First-principles data

According to r2SCAN meta-GGA, the (10-10) facet of C14 YMg$_2$ (space group P6$_3$/mmc, No. 194) (15.6 Å film) has an electronic density of states near the Fermi level (within about 0.2 eV) of 0.976 states/eV per atom.